Relaxed structures from a DFT study of the reaction C5H14NSi* → CH2* + C4H12NSi* at a full inhibitor layer of (dimethylamino)trimethylsilane (bound by SiMe3(NMe2) → SiC5H14N* + ½ H2; 1.9 per nm²) on bare Cu(110)

They can include metastable forms and reference structures, such as a clean host or a free molecule. Learned potentials proposed many of the starting structures, and made any amorphous part.

A slab (C10Cu72H28N2Si2), relaxed in r2SCAN+rVV10 with the first 24 atoms held:
114
Lattice="10.07 0 0 0 10.6809 0 0 0 27.5" pbc="T T F"
Cu 1.259 1.78 6
Cu 3.776 1.78 6
Cu 6.294 1.78 6
Cu 8.811 1.78 6
Cu 1.259 5.34 6
Cu 3.776 5.34 6
Cu 6.294 5.34 6
Cu 8.811 5.34 6
Cu 1.259 8.901 6
Cu 3.776 8.901 6
Cu 6.294 8.901 6
Cu 8.811 8.901 6
Cu 0 0 7.259
Cu 2.518 0 7.259
Cu 5.035 0 7.259
Cu 7.552 0 7.259
Cu 0 3.56 7.259
Cu 2.518 3.56 7.259
Cu 5.035 3.56 7.259
Cu 7.552 3.56 7.259
Cu 0 7.121 7.259
Cu 2.518 7.121 7.259
Cu 5.035 7.121 7.259
Cu 7.552 7.121 7.259
Cu 1.257 1.794 8.5
Cu 3.774 1.789 8.497
Cu 6.295 1.786 8.493
Cu 8.815 1.784 8.497
Cu 1.26 5.321 8.498
Cu 3.77 5.326 8.499
Cu 6.299 5.339 8.502
Cu 8.811 5.335 8.496
Cu 1.26 8.904 8.492
Cu 3.776 8.902 8.503
Cu 6.297 8.897 8.487
Cu 8.807 8.902 8.487
Cu 2.518 0.017 9.742
Cu 5.038 0.012 9.74
Cu 5.038 3.56 9.746
Cu 0.006 7.108 9.729
Cu 2.518 7.107 9.736
Cu 5.035 7.108 9.729
Cu 0.005 0.009 9.77
Cu 7.546 0.003 9.764
Cu 2.512 3.545 9.826
Cu 7.559 3.562 9.764
Cu 10.067 3.563 9.807
Cu 7.546 7.113 9.805
Cu 8.812 1.771 11.016
Cu 1.267 5.306 11.047
Cu 3.782 5.319 11.042
Cu 1.264 8.92 11.02
Cu 3.773 8.912 11.024
Cu 6.283 8.91 11.003
Cu 8.812 8.882 10.972
Cu 1.24 1.778 11.069
Cu 3.771 1.791 11.05
Cu 6.317 1.756 11.054
Cu 6.319 5.357 11.071
Cu 8.813 5.358 11.051
Cu 0.05 7.134 12.112
Cu 2.531 7.141 12.148
Cu 5.016 7.128 12.129
Cu 5.021 0.009 12.155
Cu 5.095 3.551 12.151
Cu 7.576 3.554 12.194
Cu 7.575 10.63 12.25
Cu 10.009 10.633 12.239
Cu 2.501 10.672 12.166
Cu 2.539 3.545 12.329
Cu 10.032 3.55 12.304
Cu 7.556 7.201 12.298
C 8.56 10.313 13.973
H 5.173 9.137 14.077
H 9.598 9.932 14.09
H 1.857 0.686 14.194
C 9.707 3.29 14.238
H 3.298 5.761 14.162
H 9.346 6.04 14.212
H 9.031 2.436 14.362
N 2.613 3.775 14.413
H 1.555 5.603 14.408
N 7.766 7.434 14.38
H 9.869 7.733 14.38
H 8.538 0.58 14.526
H 4.721 3.878 14.459
H 4.059 2.239 14.598
H 6.988 5.48 14.572
H 9.208 4.145 14.706
C 2.527 5.214 14.721
H 5.788 6.766 14.733
C 9.135 6.989 14.714
C 3.912 3.276 14.9
C 6.812 6.479 14.983
Si 7.522 9.138 14.954
C 5.691 9.505 14.97
H 5.549 10.591 15.003
Si 1.193 2.903 15.143
C 1.643 1.092 15.195
H 0.804 0.52 15.601
H 2.513 0.903 15.827
H 2.667 5.405 15.793
H 9.264 6.844 15.797
H 5.197 9.079 15.849
H 3.999 3.355 15.994
H 6.921 6.436 16.076
C 8.083 9.181 16.752
C 1.087 3.477 16.935
H 9.167 9.088 16.854
H 0.727 4.505 17.018
H 7.801 10.147 17.18
H 7.615 8.407 17.367
H 0.369 2.841 17.461
H 2.037 3.405 17.471
